Formula  Symmetry  Theory  Theoretical smallest direct gap [eV]
C3S8  P-1  HSE06+D3  2.772